Calculated properties

Zr2CO (R-3m), (10-14) surface by DFT-r2SCAN → work function 2.15 eV
Hf5CuPb3 intermetallic (#193), (0001) face by DFT-r2SCAN → work function 3.59 eV
niobium nickel silicide (Nb2NiSi2) (#71), (112) face, spin-unpolarized by DFT-r2SCAN → work function 4.59 eV
La2ZrN (Immm), (001) surface by r2SCAN+rVV10 → work function 2.47 eV
Mn2Ir intermetallic (#63), (131) face by DFT-r2SCAN → work function 4.73 eV
Ni2Ir intermetallic (#71), (011) face by DFT-r2SCAN → work function 4.89 eV
indium tin telluride (In2SnTe) (#160), (11-20) face by r2SCAN+rVV10 → work function 4.32 eV
platinum germanide (Pt3Ge) (#12), (11-1) face by DFT-r2SCAN → work function 5.24 eV
titanium tantalum ruthenium carbide (Ti7Ta8RuC16) (#2), (013) face by DFT-r2SCAN → work function 3.75 eV
scandium carbide (Sc3C) (#166), (0001) face by r2SCAN+rVV10 → work function 3.97 eV
Zr6AuIn (Pm-3), (312) surface by DFT-r2SCAN → work function 3.47 eV
TiVIr2 intermetallic (#63), (001) face by DFT-r2SCAN → work function 4.57 eV
zirconium vanadium silicide (Zr2V3Si4) (#62), (120) face by DFT-r2SCAN → work function 4.12 eV
yttrium iridium germanide (Y2Ir2Ge) (#71), (103) face by DFT-r2SCAN → work function 3.46 eV
Ni2Ga intermetallic (#194), (11-24) face, spin-unpolarized by DFT-r2SCAN → work function 4.67 eV
Y4Zn3In intermetallic (#166), (11-20) face by DFT-r2SCAN → work function 3.63 eV
Zr5NiSb3 (P63/mcm), (10-10) surface, no spin by DFT-r2SCAN → work function 4.10 eV
Hf6CN (P-31c), (11-22) surface by DFT-r2SCAN → work function 4.01 eV
CoNiAl2 intermetallic (#123), (102) face by DFT-r2SCAN → work function 4.79 eV
Nb4ZnSi (P4/mcc), (211) surface by DFT-r2SCAN → work function 4.24 eV
MoMn8Ni9Al18 (C2/m), (11-1) surface by DFT-r2SCAN → work function 4.74 eV
LaNi3B (Imma), (121) surface, no spin by r2SCAN+rVV10 → work function 3.83 eV
CuAu6Zn2 intermetallic (#136), (201) face by DFT-r2SCAN → work function 4.92 eV
ZrTiCo4 intermetallic (#216), (100) face by DFT-r2SCAN → work function 4.15 eV
hafnium titanium carbide (HfTi2C) (#65), (150) face by DFT-r2SCAN → work function 3.85 eV
A15 Mo3Os (Pm-3n), (110) surface by r2SCAN+rVV10 → work function 4.46 eV
zirconium silicide (Zr3Si) (#86), (310) face by DFT-r2SCAN → work function 3.40 eV
Zr3ZnGa3 (Cmcm), (130) surface by DFT-r2SCAN → work function 4.16 eV
indium hafnium nitride (InHf3N2) (#194), (10-12) face by DFT-r2SCAN → work function 3.48 eV
palladium telluride (Pd3Te8) (#148), (11-20) face by DFT-r2SCAN → work function 4.79 eV
scandium bismuth telluride (Sc2BiTe) (#166), (10-17) face by r2SCAN+rVV10 → work function 3.79 eV
(100)-oriented TiAl3-type Pd3Tl surface by DFT-r2SCAN → work function 4.58 eV